Simulation summary

compound; symmetry; system; functional; remark; result
zinc-blende GaAs; F-43m, no. 216; Be_Ga, charge -1, defect conc. 1E20 cm-3, w/o free-carrier scattering; r2SCAN + T-matrix and Boltzmann transport; "this method missed its lab check on dopants that give free carriers; the defect's scattering is probably a little low"; "mean inverse phonon lifetime at 0.5 THz from defect-induced force-constant changes alone 0.0017 ns⁻¹; mean inverse phonon lifetime at 1 THz from defect-induced force-constant changes alone 0.038 ns⁻¹; mean inverse phonon lifetime at 1.5 THz from defect-induced force-constant changes alone 0.29 ns⁻¹; mean inverse phonon lifetime at 2 THz from defect-induced force-constant changes alone 2.6 ns⁻¹; mean inverse phonon lifetime at 3 THz from defect-induced force-constant changes alone 11 ns⁻¹; mean inverse phonon lifetime at 4 THz from defect-induced force-constant changes alone 3.6 ns⁻¹"
CoSi; P213, no. 198; free-standing 1.75 nm thick (100) film, 32 atomic layers, both surfaces Co/Si-terminated and cut 0.87 Å above the next Co/Si plane, T = 300 K, transport along the higher-conductivity in-plane <100> direction; RPBE on rescaled r2SCAN geometries; "not checked against measurements; functionals differ widely on its moments"; "conductance per unit width in the ballistic limit (Fermi energy shifted by -0.2 eV) 6.33 G₀/nm; conductance per unit width in the ballistic limit (Fermi energy shifted by -0.1 eV) 5.45 G₀/nm; conductance per unit width in the ballistic limit (Fermi energy shifted by +0.1 eV) 5.01 G₀/nm; conductance per unit width in the ballistic limit (Fermi energy shifted by +0.2 eV) 4.85 G₀/nm"